First-principles data

At the rev-vdW-DF2//r2SCAN+rVV10 level, the structure obtained from a monolayer of MoS2 by exchanging 5.7 S/nm² for 2 O apiece (1.40 nm² surface cell) (remark: a rebuilt layer, which a real surface needn't reach) shows a change in the vacuum level from the unmodified surface, with potentials aligned deep in the slab of 1.69 eV.
According to r2SCAN molecular dynamics, the recoil ejection of Br from the surface of initially clean Si(100)-p(2×2) (asymmetric dimers) with 5.1 HBr/nm² added (5.062 eV primary knock-on atom Br in the topmost position, 1 Br–Si bond to the slab, directed along the normal toward vacuum, 1.18 nm² cell, 0 K, one simulation) has a pull-back force on Br at 16.19 fs of 2.37 eV/Å, a pull-back force on Br at 33.79 fs of 2.20 eV/Å, a pull-back force on Br at 53.59 fs of 1.92 eV/Å, a pull-back force on Br at 79.99 fs of 1.45 eV/Å and a pull-back force on Br at 112.99 fs of 0.42 eV/Å.
At the transition-state theory on ωB97M-V//r2SCAN+rVV10 level, the reaction Mo(CO)6 → Mo(CO)5* + CO on α-cristobalite SiO2(101) surface with 4.9 Cl atoms per nm² (10 Pa gas pressure, 1.63 nm² cell) (remark: r2SCAN+rVV10 missed its lab check on sticking probabilities) shows an Arrhenius activation energy at 250 °C, relative to the adsorbed state of 1.37 eV, a log10 k_fwd (k_fwd in s⁻¹, adsorbed reactant) at 250 °C of 0.8, a log10 of the back-reaction rate constant in s⁻¹ at 250 °C of 9.8 and a log10 of the reaction probability per surface collision at 250 °C of -12.1.
At the transition-state theory on ωB97M(2)//PBE0-D3(BJ) level, the gas-phase reaction MoCpMe(CO)3 + NH3 → MoCp(NH2)(CO)3 + CH4 (remark: not checked against measurements; the barrier from the reactants' complex may be much higher) shows a log10 of the pseudo-first-order rate constant in s⁻¹ at 100 Pa of co-reactant and 200 °C of -23.5, a log10 of the pseudo-first-order rate constant in s⁻¹ at 100 Pa of co-reactant and 300 °C of -18.8 and a log10 of the pseudo-first-order rate constant in s⁻¹ at 100 Pa of co-reactant and 400 °C of -15.5.
At the r2SCAN+rVV10 level, Sn-for-P substitution in suspended monolayer black phosphorus (remark: depends on the cell's size; such values missed their lab check) shows a (0/−) defect level above the top of the valence band of 0.54 eV, a (0/−) defect level below the bottom of the conduction band of 0.49 eV and an ε(0/-1) vs. vacuum of -4.66 eV.
According to PBE0-D3(BJ)//ωB97X-D3(BJ), the gas-phase electron-impact dissociative ionization e + Fe(CO)(NO) → Fe(CO)⁺ + NO + 2e (remark: not checked against measurements) has a thermochemical reaction threshold ΔE(0 K) of 9.02 eV.
According to harmonic transition-state theory on optB88-vdW//rev-vdW-DF2, the reaction CH3Cl* → CH3* + Cl* on Co(0001) (remark: the same calculation in rev-vdW-DF2 missed its lab check on barriers) has a 200 °C forward rate constant, log10(k/s⁻¹) of 9.1, a 300 °C forward rate constant, log10(k/s⁻¹) of 9.9, a 400 °C forward rate constant, log10(k/s⁻¹) of 10.5, a log₁₀(k_−1/s⁻¹), reverse step, per site with θ = 1 for each reacting adsorbate, T = 300 °C of -3.2 and a log10 of the reactive sticking coefficient at 300 °C of -1.0.
At the r2SCAN-D4//ωB97X-D3(BJ) level, gaseous OsO2Cl (name: chlorodioxoosmium) (remark: not checked against measurements) shows a VIE of 9.88 eV, an AIE of 9.78 eV, an electron affinity (vertical) of 2.31 eV, an adiabatic electron affinity EA_ad of 2.50 eV and a negative-ion vertical detachment energy of 2.69 eV.
According to ωB97X-D3(BJ), gaseous CH2FCl⁺ (doublet, cation of: chlorofluoromethane) has a zero-point energy correction of 0.748 eV, an ω_min (harmonic) of 409 cm-1 and a highest vibrational frequency in the harmonic approximation of 2850 cm-1.
According to r2SCAN + one-dimensional multiphonon theory with HSE06 coupling, a Sn atom occupying an Al lattice site in aluminium nitride (AlN) (spin-polarized, total moment 0 μB at charge state +1 and 1 μB at charge state 0) (remark: one charge is never the lowest (negative U); from an extrapolated curve; near or past the s-wave limit, so it only shows fast capture; such values missed their lab check badly, and real capture can be far faster) has an electron capture cross section by direct multiphonon emission at 300 K for the defect in charge state +1 of 4e-12 cm².
According to binary-encounter-Bethe (BEB) theory on Hartree-Fock orbitals with an ωB97M-V threshold, gaseous SnH(NMe2)2 (name: bis(dimethylamido)hydridotin) (remark: not checked against measurements; its ionization threshold is unsure) has a ⟨σ_ion v⟩ for Maxwellian electrons at kT_e = 2 eV of 9.5e-16 m³/s, a ⟨σ_ion v⟩ for Maxwellian electrons at kT_e = 3 eV of 5.6e-15 m³/s, a ⟨σ_ion v⟩ for Maxwellian electrons at kT_e = 5 eV of 3e-14 m³/s and a ⟨σ_ion v⟩ for Maxwellian electrons at kT_e = 10 eV of 1.4e-13 m³/s.
At the optB88-vdW//rev-vdW-DF2 level, N2H4 adsorbed on Ir(111) precovered with 7.8 F per nm² (1.03 nm² cell) (remark: the same calculation in rev-vdW-DF2 missed its lab check on clean surfaces) shows an energy of adsorption (negative = exothermic) of -3.78 eV and a change in adsorption energy relative to the clean surface (positive = weaker binding) of -2.14 eV.
At the transition-state theory on rev-vdW-DF2//r2SCAN+rVV10 level, the etch step (*C)3Si(OH) + HCl(g) → (*C)2SiCl(OH) + *CH (HCl breaking the Si-C back bond) on 4H-SiC(0001) slab with one OH adsorbed on each top-layer Si atom (0.98 nm² surface cell) (remark: r2SCAN+rVV10 missed its lab check on barriers; on the hexagonally stacked one of this polytype's two terraces) shows a base-10 logarithm of the reaction rate in s⁻¹ per unoccupied site, starting from the gaseous reactant at 1 Torr and 25 °C of -56.3, a base-10 logarithm of the reaction rate in s⁻¹ per unoccupied site, starting from the gaseous reactant at 1 Torr and 250 °C of -31.3, a base-10 logarithm of the reaction rate in s⁻¹ per unoccupied site, starting from the gaseous reactant at 1 Torr and 600 °C of -17.9, a log10(k/s⁻¹) for barrier crossing from the adsorbed state at 25 °C of -50.9, a log10(k/s⁻¹) for barrier crossing from the adsorbed state at 250 °C of -24.1 and a log10(k/s⁻¹) for barrier crossing from the adsorbed state at 600 °C of -9.9.
At the ωB97X-D3(BJ) level, gaseous AsF4⁺ (singlet, cation of: arsenic tetrafluoride) shows a Hirshfeld charge of the arsenic atom of 1.04 e and a Hirshfeld (stockholder) charge of each F atom of -0.01 e.
According to rev-vdW-DF2, the reaction 2 Co(iPr-dad)2(g) + SiCl4(g) → Co2Si(s) + 4 CH3CN(g) + 2 C2H4(g) + 10 C2H2(g) + 4 H2(g) + 4 HCl(g) + 4 NH3(g) (iPr-dad: 1,4-diisopropyl-1,4-diazabutadiene) (remark: this method missed its lab check, putting depositions too far uphill) has a ΔE_el for the reaction of 32.94 eV, a ΔG at 200 °C with each gas at 1 bar of 11.29 eV, a ΔG at 300 °C with each gas at 1 bar of 7.38 eV and a ΔG at 400 °C with each gas at 1 bar of 3.47 eV.
At the ωB97M-V/SMD//B3LYP-D4 level, the aqueous scission of the silicon–oxygen bond in Si(OSiH3)2Cl-OSiH3 (a molecular model for SiO2) by HF in the presence of H3O⁺ (explicit solvation by 3 extra waters, 1 molar etchant in preassociated form, associative channel) (remark: this method missed its lab check) shows a free energy of activation ΔG_act (25 °C, max. rise from reactants or any prior minimum) of 68.7 kJ/mol and a common logarithm of the transition-state theory (TST) rate per bond per second with 1 molar pre-associated etchant at 25 °C of 0.8.